{"compound": "orthorhombic Cu2MoO4", "space_group": "Fddd", "system": "nitrogen on the oxygen site (N_{O}), at the chemical potential limit most favorable to the defect", "method": "r2SCAN with HSE06 band edges", "defect formation energy ΔH_D,q (q = 0, E_F = E_V) [eV]": 2.69, "defect formation energy ΔH_D,q (q = -1, E_F = E_V) [eV]": 3.59}
{"compound": "CaCrO4", "space_group": "I41/amd", "system": "Mn on Ca's site, in the growth that favours it most", "method": "r2SCAN with HSE06 band edges", "defect formation energy ΔH_D,q (q = +1, E_F = E_V) [eV]": -0.39, "defect formation energy ΔH_D,q (q = 0, E_F = E_V) [eV]": 1.44}
{"compound": "orthorhombic-II hafnia", "system": "oxygen vacancy (V_{O}), 4c position, (x, y, z) = (0.48, 0.25, 0.84), growth chemical potentials minimizing the defect's E_form", "method": "r2SCAN with HSE06 band edges", "remark": "further charges may be stable", "defect formation energy ΔH_D,q (q = +2, E_F = E_V) [eV]": -6.80, "defect formation energy ΔH_D,q (q = +1, E_F = E_V) [eV]": -3.18, "defect formation energy ΔH_D,q (q = 0, E_F = E_V) [eV]": 0.49}
{"compound": "ilmenite-type CuVO3", "space_group": "R-3", "system": "carbon on the oxygen site (C_{O}), at the chemical potential limit most favorable to the defect", "method": "r2SCAN with HSE06 band edges", "defect formation energy ΔH_D,q (q = -1, E_F = E_V) [eV]": 5.99, "defect formation energy ΔH_D,q (q = -2, E_F = E_V) [eV]": 6.97}